formula & space group & case & theory & remark & result \\
\hline
In-Ga-Zn oxide (amorphous, 1:1:2 metal atomic ratio) & - & Zn atom (bonded to 5 O; to 4 O without the defect; 4.00 Å from the defect) at an O vacancy holding one H (charge -1; as H on metal; the missing O was bonded to 1 In, 1 Ga and 2 Zn; nearest metals In at 1.7 Å, In at 2.1 Å, Zn at 2.2 Å, Ga at 2.7 Å and Zn at 3.2 Å) & LAK on r2SCAN geometries & such values missed their lab check; a learned potential made the glass; metals trap two of the electrons, and in HSE06 such forms are almost never as stable as charge +1; includes a lasting rearrangement of the glass & ⁶⁷Zn quadrupolar coupling constant C_Q 34.4 MHz \\
first transition state in the aqueous cleavage of the Si-Si bond of SiH-Si under the dimer of a nine-atom cage cut from Si(100) and capped with H (a cluster model of silicon) by F⁻ & - & 3 further explicit waters, etchant at 1 mol/L, direct path with no adduct; at this point: Si-F forms and Si-Si breaks & ωB97M-V/SMD//B3LYP-D4 & - & Si-Si Wiberg bond order (bond to the leaving group) 0.18; central Si atomic charge (IAO) 0.67 e; leaving Si atom charge (IAO) -0.28 e; Wiberg bond order (WBO) of the forming silicon–fluorine bond 0.56 \\
amorphous InGaZnO4 of low density (5.53 g/cm³) & - & O atom (bonded to 1 Ga and 2 Zn; to 1 Ga and 3 Zn without the defect; 1.60 Å from the defect) at interstitial H (charge -1; as a hydroxyl; nearest metals Ga at 2.2 Å, Zn at 2.4 Å, In at 2.7 Å, Ga at 2.8 Å and Zn at 2.9 Å) & LAK on r2SCAN geometries & such values missed their lab check; a learned potential made the glass; metals trap two of the electrons, and in HSE06 such forms are almost never as stable as charge +1; includes a lasting rearrangement of the glass & C_Q(¹⁷O) -2.74 MHz \\
interstitial H in non-crystalline Ga-Zn oxide of metal ratio Ga:Zn = 1:1 & - & 162-atom cell, configuration 2, Fermi energy at the conduction band edge, ½H$_2$ reference & HSE06 (relaxed in HSE06) & a learned potential made the glass; not checked against measurements & formation energy at the most stable site in charge state -1 (hydride only at charge -1) -0.23 eV \\
AsH$_3$ on a (2×2)-O overlayer at fcc hollows on Ir(111), θ_O = 1/4 ML & - & 0.98 intact molecules per nm² & rev-vdW-DF2 & not checked against measurements & adsorption energy (negative if bound) -1.56 eV \\
N occupying the oxygen site in amorphous 3:2:1 In-Ga-Zn oxide & - & O site with bonds of 1.88 Å to Ga, 1.98 Å to Zn, and 2.36 and 2.58 Å to In before substitution & HISS & a learned potential made the glass; not checked against measurements, and a related check on crystals missed; one site in one model & (−/+) defect level below the bottom of the conduction band 1.40 eV; (−/+) defect level above the top of the valence band 1.91 eV \\
the gas-phase protolysis MoCp(CO)2(NO) + HCOOH → Mo(HCOO)(CO)2(NO) + CpH & - & - & ωB97X-D3(BJ) & - & Δ$_r$S(298 K, 1 bar) 9.6 J/(mol K); change in zero-point energy on reaction -4.6 kJ/mol \\
polar orthorhombic (Pca21) Hf0.5Zr0.5O2 with Te on 3.12% of the cation sites & - & stress-free, one quasi-random Zr16Hf15TeO64 cell, uniform polarization reversal with the polar and spacer layers swapping roles & LDA & not checked against measurements; the band's highest image may be no saddle; another path to the same state is lower & ferroelectric switching barrier 144.8 meV per formula unit \\
gaseous GaBr3(py) & - & name: tribromo(pyridine)gallium & ωB97M-V//ωB97X-D3(BJ) & - & cation relaxation energy (E$_{relaxed}$ − E$_{neutral}$ geometry) -0.83 eV; E(anion//anion) − E(anion//neutral) -0.39 eV \\
Rh$_3$Se$_8$ & R$\bar{3}$ & geometry optimized at the r²SCAN level & LAK & - & ballistic conductance per unit area across the (0001) plane 0.0760 ×10¹⁵ S/m²; ballistic conductance per unit area across the (10$\bar{1}$0) plane 0.244 ×10¹⁵ S/m²; ballistic conductance per unit area across the (11$\bar{2}$0) plane 0.241 ×10¹⁵ S/m²; ballistic conductance per unit area across the (10$\bar{1}$1) plane 0.204 ×10¹⁵ S/m² \\
reaction [Ti(OH)$_4$(H$_2$O)$_2$] + C$_4$H$_6$O$_4$ ⇌ [Ti(C$_4$H$_5$O$_4$)(OH)$_3$(H$_2$O)] + 2 H$_2$O in aqueous solution & - & ligand, in any protonation state: succinate & r2SCAN-D4/SMD//B3LYP-D4 with no outer waters & not checked against measurements, and ωB97M-V/SMD's mean absolute error on binding constants is 8.1 log units & common logarithm of the reaction equilibrium constant at 25 °C 5.9 \\
CoCp adsorbed on Si-terminated CoSi2(111) precovered with 16.1 Si per nm² & - & slab cell with a surface area of 1.12 nm² & RPBE//rev-vdW-DF2 & the same calculation in rev-vdW-DF2 missed its lab check on clean surfaces & E$_{form}$ (ref. Co(s), CH$_4$(g), H$_2$(g)) 5.73 eV; adsorption energy penalty vs. the clean surface (positive = weaker binding) 0.40 eV \\
Σ35 (513)[11-2] symmetric tilt grain boundary in fcc Rh & - & - & r2SCAN & - & largest interstitial site radius, taken to the nearest atomic centre rather than the atom's surface 2.01 Å \\
amorphous WO$_3$, OH coverage 4.1 nm⁻² (native WOx model) & - & reaction Ru(tmm)(CO)3 → Ru(tmm)(CO)2* + CO (Ru(tmm)(CO)3 = tricarbonyl(trimethylenemethane)ruthenium), 1.46 nm² slab cell, gas phase at 10 Pa & transition-state theory on HSE06-D3(BJ)//r2SCAN+rVV10 & r2SCAN+rVV10 missed its lab check on sticking probabilities; one patch of a glass that a learned potential made; with estimated vibrations & log10 of the rate constant from the adsorbed state in s⁻¹ at 250 °C -3.2 \\
substitutional N at the O site in amorphous In$_2$O$_3$ & - & O site, originally CN = 4 with r(O–In) = 2.12, 2.15, 2.17, 2.47 Å & HISS & a learned potential made the glass; not checked against measurements, and a related check on crystals missed; a single hole may be bound too weakly; one site in one model; includes a lasting rearrangement of the glass & correlation energy U -0.30 eV \\
C on O's site in a stack of monoclinic ZrO2(010) between TiN(001) electrodes with 5.5 more O per nm² & - & 0.8 Å from the electrode's outer plane at interface 1, at a site bonded to 1 Ti + 2 Zr, 9.2×10¹³ per cm² & PBEsol & one site in one model; the defect moves or rebonds away from this site; includes another atom's leaving its site & Bader electrons gained by the electrode from the defect 0.74; net Bader charge of the C atom -0.35 e \\